Simulation summary

## freestanding 1T-HfSe<sub>2</sub> monolayer with one Al adatom
r2SCAN+rVV10 results
remark: such values missed their lab check
(2+/+) level relative to the valence band maximum: -0.02 eV
(2+/+) level's depth below the conduction band minimum: 0.98 eV
ε(+2/+1) vs. vacuum: -5.92 eV

## SrPd<sub>3</sub>O<sub>4</sub> (space group Pm-3n, No. 223), r2SCAN-relaxed structure
PBEsol results
remark: it has a gap, or nearly one, in some functional, so may be no metal
ρ₀λ figure of merit in the constant-mean-free-path approximation: 91.7 ×10⁻¹⁶ Ω m²

## post-reaction complex of the abstraction MoCl<sub>5</sub> + SiCl<sub>3</sub> → MoCl<sub>4</sub> + SiCl<sub>4</sub> in the gas phase, on the triplet surface
PBE0-D3(BJ)//ωB97X-D3(BJ) results
remark: not checked against measurements
enthalpy at 298 K with respect to the infinitely separated reactants: -275.3 kJ/mol

## (2×1) phase of H on Si(100) with all dimers doubly occupied (one H per dimer atom), ordered monolayer of the alkyne C12H5F17 (Si-H* + R-C≡CH → Si-CH=CHR*, R = 1H,1H,2H,2H-perfluorodecyl), 2-molecule cell, 2.26 molecules/nm²
BEEF-vdW on rev-vdW-DF2 geometries results
remark: not checked against measurements
reaction energy per molecule relative to the uncoated surface and gas-phase molecules (negative = favorable): -2.75 eV

## pair of neutral P and Ba atoms in vacuum, ΔE = E<sub>pair</sub> − ΣE_atom, lowest electronic state identified
scalar-relativistic LDA results
remark: not checked against measurements
interatomic potential at 0.25 Å: 8682.6 eV
interatomic potential at 0.3 Å: 5769.8 eV
interatomic potential at 0.35 Å: 3904.0 eV
interatomic potential at 0.4 Å: 2728.6 eV
interatomic potential at 0.45 Å: 1977.5 eV
interatomic potential at 0.5 Å: 1479.7 eV

## RuCp2 adsorbed on Ru/Si-terminated CsCl-type RuSi(110)
optB88-vdW//rev-vdW-DF2 results
remark: the same calculation in rev-vdW-DF2 missed its lab check on binding energies
Gibbs adsorption energy within the harmonic approximation at 200 °C and 10 Pa: 0.56 eV
Gibbs adsorption energy within the harmonic approximation at 300 °C and 10 Pa: 0.80 eV
Gibbs adsorption energy within the harmonic approximation at 400 °C and 10 Pa: 1.04 eV

## copper (space group Fm-3m, No. 225), interstitial fluorine atom (F<sub>i</sub>), a further low-energy defect structure, 4 Cu adjacent to the F atom, which lies 1.55 Å from the closest ideal Cu site
r2SCAN+rVV10 on rescaled r2SCAN geometries results
remark: not checked against measurements
E − E<sub>ref</sub> (no ZPE, ref. = most stable site in r2SCAN, with F adjacent to 6 Cu): 0.02 eV

## clean molybdenum (110) surface, reaction [C5H7O2]* + Mo(CO)6 → [C5H7O2]Mo(CO)5* + CO at a full inhibitor layer of acetylacetone (enol) (bound by Hacac → C5H7O2* + ½ H2; 3.3 per nm²), at a gas pressure of 10 Pa, in a 1.54 nm² simulation cell
transition-state theory on rev-vdW-DF2//r2SCAN+rVV10 results
remark: not checked against measurements; an unconfirmed saddle; with estimated vibrations
log10 of the net rate per site in s⁻¹ at 150 °C, for this reaction in the absence of competing ones: -25.3
log10 of the net rate per site in s⁻¹ at 250 °C, for this reaction in the absence of competing ones: -21.2
log10 of the net rate per site in s⁻¹ at 350 °C, for this reaction in the absence of competing ones: -18.3

## single manganese adatom on a bare GaN(10-10) surface
rev-vdW-DF2 results
remark: the same calculation in r2SCAN+rVV10 missed its lab check on barriers; the search for paths was incomplete; a saddle lies slightly off the traced path
hopping barrier along the easiest diffusion direction: 0.380 eV
E<sub>a</sub> for hopping along the second-fastest diffusion direction: 1.389 eV

## amorphous InGaZnO4, O atom (bonded to 3 In; 3.25 Å from the defect) at an O vacancy (charge 0; the missing O was bonded to 3 In and 1 Ga; nearest metals Ga at 1.8 Å, In at 2.0 Å, In at 2.3 Å, In at 2.6 Å and Ga at 3.6 Å)
HSE06 on r2SCAN geometries results
remark: such values missed their lab check; a learned potential made the glass; it may ionize in a larger cell
¹⁷O C_Q: 4.75 MHz

## gas-phase addition of NH<sub>3</sub> to rhodium mono(acetylacetonate) affording RhH(acac)(NH<sub>2</sub>), acac: acetylacetonate
r2SCAN-D4//ωB97X-D3(BJ) results
remark: the same calculation in ωB97M-V missed its lab check on activation energies; a ground state's spin is unsure
enthalpy barrier at 298 K with respect to the free reactants on the triplet potential energy surface: -37.9 kJ/mol

## isolated slab with 8 metal-atom layers built from bulk P42/nmc ZrO<sub>2</sub> in the (100) orientation, indexed in a 3.6 × 3.6 × 5.2 Å basis, double-sided H<sub>2</sub>O adsorption, 5 per side per 37 Å² cell
r2SCAN+rVV10 results
remark: this method missed its lab check
surface energy (mean of both faces, relative to the crystal and free H2O at 0 K): -0.8 J/m²

## geminal-silanol-terminated α-quartz SiO<sub>2</sub>(0001) (9.7 OH nm⁻²), etch step (*O)SiF3 + COF2(g) → *OCOF + SiF4(g) (COF2 breaking the last Si-O back bond; once the site has reacted with 1 HF), simulation cell of 1.44 nm²
r2SCAN+rVV10 results
r(O–C) (newly formed bond, product): 1.30 angstrom

## gaseous ReI3, name: rhenium triiodide
PBE0-D3(BJ)//ωB97X-D3(BJ) results
remark: not checked against measurements
VIE: 7.88 eV
adiabatic ionization energy (AIE): 7.59 eV
adiabatic electron affinity EA_ad: 2.81 eV

## gas-phase oxygen transfer Ir(acac) + N2O → IrO(acac) + N2, acac: acetylacetonate
r2SCAN-D4//ωB97X-D3(BJ) results
remark: the same calculation in ωB97M-V missed its lab check on transition metals' reaction enthalpies; strong spin-orbit coupling is left out
enthalpy change from reactants to products at 298 K: -322.3 kJ/mol

## pair of neutral Mg and Kr atoms in vacuum, lowest-energy spin-unrestricted solution found
scalar-relativistic r2SCAN results
number of excess majority-spin electrons at a distance of 1.1 Å: 0.00
number of excess majority-spin electrons at a distance of 1.2 Å: 0.00
number of excess majority-spin electrons at a distance of 1.3 Å: 0.00
number of excess majority-spin electrons at a distance of 1.4 Å: 0.00
number of excess majority-spin electrons at a distance of 1.5 Å: 0.00
number of excess majority-spin electrons at a distance of 1.6 Å: 0.00

## pair of neutral Tc and Os atoms in vacuum, head-on approach along the lowest potential curve found, at the stated c.m. energy
scalar-relativistic MP2 results
remark: not checked against measurements; lacks spin-orbit coupling, which matters here; less sure, as one determinant describes the pair poorly; far from CCSD(T), as second order isn't enough
turning-point distance for a collision energy of 1 eV: 1.644 angstrom

## platinum (space group Fm-3m, No. 225), C interstitial at the (111) coherent twin boundary
RPBE on r2SCAN geometries results
remark: not checked against measurements
E<sub>seg</sub> at the most favorable fault site, negative for attraction to the fault: -0.149 eV

## surface-bound CHNH on IrSi (011) in the b < a < c axis setting, Si-terminated
rev-vdW-DF2 results
shortest C-Ir distance (adsorbate C, surface Ir): 1.99 angstrom
shortest N-Si distance (adsorbate N, surface Si): 1.83 angstrom
d_C–H of the adsorbed species: 1.10 angstrom
d_C–N of the adsorbed species: 1.32 angstrom
d_N–H of the adsorbed species: 1.02 angstrom

## free-standing 2H-WS<sub>2</sub> monolayer with W at the S site
dielectric-dependent range-separated hybrid r2SCAN results
most stable charge state for E<sub>F</sub> at midgap: 0.00 e
upper end of the range of stable charges: 1 e
lower end of the range of stable charges: -1 e

## lead (space group Fm-3m, No. 225), r2SCAN-relaxed structure
r2SCAN + Boltzmann transport with a constant relaxation time results
remark: this method missed its lab check on Hall coefficients for a constant mean free path; the mean Hall coefficient's sign depends on the scattering that is assumed
weak-field ordinary Hall coefficient at 295 K: -0.155 ×10⁻¹⁰ m³/C

## adsorbate-free Ir(111), surface Ir atom (bonded to 9 Ir, and to C of the adsorbate; 0.2 Å above the adsorbate-free surface's top heavy atom; one of 2 alike) beside intact adsorbed W(CO)6, coverage 0.98 × 10¹⁴ cm⁻²
r2SCAN ΔSCF on r2SCAN+rVV10 geometries results
remark: its lab check passed, but had no case like this; at best metastable, as a reacted form is lower
Ir 4f7/2 core-level binding energy (CLBE, Fermi-level reference, aligned to one measured peak): 60.66 eV
Ir 4f7/2 BE shift from the substrate signal: -0.15 eV
initial-state part of BE(Ir 4f7/2) − BE(substrate Ir 4f7/2): -0.34 eV
final-state component of the Ir 4f7/2 CLS (referenced to the substrate line): 0.19 eV

## the product complex of the gas-phase ligand exchange MoO2Cl2 + AlH(CH3)2 → MoH(O)2Cl + Al(CH3)2Cl, singlet
ωB97X-D3(BJ) results
separation of the aluminum and chlorine atoms between which the reaction forms a bond: 2.36 angstrom
aluminum-chlorine bond order from Mayer analysis for the bond that the reaction forms: 0.45

## TiC (space group Fm-3m), Mn migration by the interstitial mechanism
r2SCAN results
Bader charge of Mn in the lowest-energy configuration: 0.66 e
magnetic moment of Mn in the lowest-energy state: 1.77 μB
ΔV<sub>rel</sub> (ground state): 19.4 Å3
minimum Mn-C distance in the ground state: 1.86 angstrom
minimum Mn-Ti distance in the ground state: 2.24 angstrom